DFT results

With DFT-PBE, we obtain for Ba2ZrSnO6 [P4/mmm] (-3% uniaxial strain along [001], other dimensions held) (remark: doubtful) a hole mass (harmonic mean over directions) of 1.111 m_e. With DFT-PBEsol, we obtain for Al2Nb3TiC2 [P3m1, no. 156] (-1.2% biaxial strain in the (0001) plane) a volume of 14 Å³/atom. With DFT-PBE, we obtain for β-lithium phosphate (+1.5% biaxial strain in the (100) plane, other dimensions held) a mean distance to the nearest neighbour of 1.713 Å, a shortest distance from P to its first shell of neighbours of 1.561 Å and a longest distance from P to its first shell of neighbours of 1.565 Å. Calculations on AuCuPb4Sn4 [C2] with MACE-MPA-0 (machine-learned potential) yield an energy of formation of 0.0 eV/atom. With PET-MAD-S 1.6 (machine-learned potential), we obtain for Ga3InSb4 [P3m1, no. 156] a volume of 30 Å³/atom. Calculations on HgCd2BeTe4 [Pm, no. 6] (+1.5% biaxial strain in the (010) plane, other dimensions held) with AM05 yield a mean electron mass of 0.06 m_e. With DFT-PBEsol, we obtain for Bi2Sn2Au [C222, no. 21] (on the lattice of AuSn2Sb2) a density of states within about 0.2 eV of the Fermi level of 0.475 states/eV per atom. Calculations on diniobium carbide [P-3m1, no. 164] (+1% biaxial strain in the (0001) plane) with DFT-PBE yield a volume of 15 Å³/atom. Calculations on Al3GaB2As6 [Cm, no. 8] with rSCAN yield a mean electron mass of 0.24 m_e. Calculations on B2NSb [R3m, no. 160] with DFT (LDA) yield a volume of 12 Å³/atom. With DFT-r2SCAN, we obtain for CdSn2Te3 [P-3m1] (on the lattice of CdGe2Te3) (remark: doubtful) a density of states within about 0.2 eV of the Fermi level of 0.148 states/eV per atom. Calculations on Al6NbTi [P4/mmm, no. 123] with revTPSS yield a density of states within about 0.2 eV of the Fermi level of 0.294 states/eV per atom.